compound, space group, method, lattice constant a [Å], lattice constant c [Å], density [g/cm³], mean distance to the nearest neighbour [Å]
TiPtAl2, P4/mmm, r2SCAN meta-GGA, 2.908, 7.201, 8.099, 2.690